Crystal	Symmetry	System	Theory	Summed spin population Σρ(Cl) [electrons]	Summed spin population Σρ(O) [electrons]	Summed spin population Σρ(Zr) [electrons]
monoclinic ZrO2	P21/c, #14	vacancy-Cl pair (VO–ClO), charge +2, spin 1/2, on the O site with 3 Zr at a mean 2.09 Å and the O site with 3 Zr at a mean 2.09 Å, about C1 symmetry	PBEsol on HSE06 geometries	0.07	0.28	0.65